monoclinic C7H4BrNO3 in P2_1/c / r2SCAN+rVV10 / hole effective mass along the b axis: 9.4 m₀ / hole mass 15° off [10−1]: 30 m₀ / hole mass 19° off [101]: 33 m₀
monoclinic Ag3MgF6 in P2_1/c / r2SCAN / a-axis hole mass m_h,a: 10 m₀ / hole effective mass along the b axis: 13 m₀ / hole effective mass perpendicular to the ab plane: 43 m₀
hexagonal CaZnOSe in P6_3mc / r2SCAN / valence-band hole effective mass within the ab plane: 0.61 m₀ / hole mass parallel to the c-axis: 3.5 m₀
Cs2Ga6Ge3S14 in P-3m1 / r2SCAN+rVV10 / valence-band hole effective mass within the ab plane: 1.6 m₀ / hole mass parallel to the c-axis: 4.3 m₀
tetragonal InPTe4 in P-42c / r2SCAN+rVV10 / valence-band hole effective mass within the ab plane: 1.6 m₀ / hole mass parallel to the c-axis: 0.92 m₀
orthorhombic La2Se3 in Pnma / r2SCAN+rVV10 / hole mass parallel to the c-axis: 0.47 m₀ / a-axis hole mass m_h,a: 0.88 m₀ / hole effective mass along the b axis: 2.1 m₀
orthorhombic Ag(NH3)CN in Pbcm / r2SCAN+rVV10 / hole mass parallel to the c-axis: 0.33 m₀ / hole effective mass along the b axis: 1.4 m₀ / a-axis hole mass m_h,a: 6.0 m₀
triclinic KVHBP2O9 in P-1 / r2SCAN+U / valence-band hole effective mass at an angle of 8° to a: 6.6 m₀ / hole effective mass at 8° from the c* axis: 14 m₀
rhombohedral FeF3 in R-3c / r2SCAN+U / valence-band hole effective mass within the ab plane: 2.8 m₀ / hole mass parallel to the c-axis: 2.7 m₀
LiGd4CuO8 in Cmmm / r2SCAN / a-axis hole mass m_h,a: 0.90 m₀ / hole mass parallel to the c-axis: 0.90 m₀
trigonal PtS2O6F2 in P-3 / r2SCAN+rVV10 / valence-band hole effective mass within the ab plane: 2.7 m₀
monoclinic SnP2O6 in P2_1/c / r2SCAN+rVV10 / m_h* (17° from c): 2.6 m₀ / valence-band hole effective mass at an angle of 17° to the reciprocal axis a*: 8.3 m₀ / hole effective mass along the b axis: 10 m₀
monoclinic Cs2Ag2ThSe4 in C2/m / r2SCAN+rVV10 / hole effective mass along the b axis: 0.39 m₀ / a-axis hole mass m_h,a: 2.1 m₀
Ca2Ti3O8 in P63mc / r2SCAN / valence-band hole effective mass within the ab plane: 5.2 m₀ / hole mass parallel to the c-axis: 20 m₀
ScCrO2Cl2 in Pmm2 / r2SCAN+U+rVV10 / hole effective mass along the b axis: 0.50 m₀ / a-axis hole mass m_h,a: 4.5 m₀
Ce2N2S in P-3m1 / r2SCAN / valence-band hole effective mass within the ab plane: 0.96 m₀
monoclinic Tb4Si3S12 in P2_1/c / r2SCAN / hole effective mass along the b axis: 1.7 m₀ / a-axis hole mass m_h,a: 3.8 m₀ / hole effective mass perpendicular to the ab plane: 24 m₀
monoclinic Rb2CaNpTe4 in P2/m / r2SCAN+rVV10 / a-axis hole mass m_h,a: 0.39 m₀ / hole effective mass along the b axis: 2.7 m₀
C5H5AlBr3N in P21/c / r2SCAN+rVV10 / valence-band hole effective mass at an angle of 10° to a: 3.2 m₀ / hole effective mass at 10° from the c* axis: 14 m₀
triclinic K3In(IO3)6 in P-1 / r2SCAN / hole mass 12° off [1−11]: 3.4 m₀ / hole effective mass m_h* at 27° from the b* axis: 5.4 m₀ / hole mass 9° off [10−1]: 10 m₀
Ca2Mg2Bi3 in C2/m / r2SCAN+rVV10 / hole effective mass along the b axis: 0.14 m₀ / m_h* (5° from c): 0.75 m₀ / valence-band hole effective mass at an angle of 5° to the reciprocal axis a*: 2.1 m₀
Cs4Bi2CuCl12 in C2/m / r2SCAN+rVV10 / valence-band hole effective mass at an angle of 10° to a: 1.3 m₀ / hole effective mass along the b axis: 3.4 m₀ / hole effective mass at 10° from the c* axis: 7.9 m₀
trigonal Cs3Mg2CdF9 in P-3m1 / r2SCAN / valence-band hole effective mass within the ab plane: 4.2 m₀ / hole mass parallel to the c-axis: 4.8 m₀
tetragonal K3MgH5 in I4/mcm / r2SCAN / valence-band hole effective mass within the ab plane: 5.4 m₀ / hole mass parallel to the c-axis: 2.1 m₀
tetragonal PbCd4O5 in I4/m / r2SCAN / valence-band hole effective mass within the ab plane: 7.8 m₀ / hole mass parallel to the c-axis: 0.21 m₀
Ba3B6O11(OH)2 in Pc / r2SCAN / a-axis hole mass m_h,a: 0.87 m₀ / hole mass parallel to the c-axis: 22 m₀
C12H12ErNaO12 in C2221 / r2SCAN+rVV10 / hole mass parallel to the c-axis: 1.0 m₀
C8H6Cl2CuN2 in C2/m / r2SCAN+rVV10 / hole effective mass along the b axis: 3.5 m₀
monoclinic C6H18I2N2 in P2_1/c / r2SCAN+rVV10 / hole effective mass along a*: 1.1 m₀ / hole mass parallel to the c-axis: 9.0 m₀ / hole effective mass along the b axis: 31 m₀
triclinic Sr4HfZr3O12 in P-1 / r2SCAN / valence-band hole effective mass at an angle of 12° to a: 3.7 m₀ / hole effective mass at 3° from the c* axis: 4.2 m₀ / hole effective mass m_h* at 11° from the b* axis: 4.9 m₀
tetragonal CoF3 in P4/mbm / r2SCAN+U / hole mass parallel to the c-axis: 2.8 m₀
SrLaSi4N7 in P63mc / r2SCAN / valence-band hole effective mass within the ab plane: 4.7 m₀ / hole mass parallel to the c-axis: 1.0 m₀